tetragonal Ni$_{2}$Rb$_{2}$F$_{7}$ (#123)
functional: r2SCAN+U
largest atomic moment: 1.47 μB
magnetisation: 0.22 T
size of the spin polarisation at Fermi level: 100 %
lead of parallel spins over the best other order: 16 meV per magnetic atom

MnHg (Pnma)
functional: r2SCAN
largest atomic moment: 4.22 μB
magnetisation: 0.00 T
size of the spin polarisation at Fermi level: 0.0 %
lead of parallel spins over the best other order: -79 meV per magnetic atom
lab value: MnHg (Pm-3m): ordered moment = 3.7 μB (powder, for Mn, neutron diffraction)

cubic MoNiRbF$_{6}$ (#216)
functional: r2SCAN
calculated least direct gap: 2.94 eV

SrRu2O6 (P-31m)
functional: HSE06
formation energy: -1.5 eV/atom

LiHf<sub>2</sub>PTe<sub>2</sub> (P-3m1, no. 164)
functional: r2SCAN
density: 8.11 g/cm³
cohesive energy: 4.90 eV/atom
states at Fermi level: 0.216 per eV per atom

monoclinic FeCo$_{2}$Na$_{3}$O$_{6}$ (#12)
functional: r2SCAN
magnetic moment: 0.0 μB/atom

rhombohedral InBi$_{3}$O$_{6}$ (#146)
functional: r2SCAN+U
formation energy: -1.4 eV/atom

tetragonal CuPb$_{2}$O$_{2}$Cl$_{2}$ (#139)
functional: r2SCAN+rVV10
calculated least direct gap: 0.96 eV

cubic PtBa$_{2}$Po$_{6}$ (#225)
functional: r2SCAN+rVV10
density: 9.18 g/cm³
energy above competing phases: 160 meV/atom
cohesive energy: 3.57 eV/atom
states at Fermi level: 0.68 per eV per atom

trigonal Co$_{3}$Mn$_{2}$Ge (#164)
functional: r2SCAN
formation energy: -0.2 eV/atom

orthorhombic LiAsSe$_{2}$ (#29)
functional: r2SCAN
Bader charge of Se: -0.73 e

HoHSe (P-6m2)
functional: HSE06
remark: 4f levels left out
calculated band gap: 2.3 eV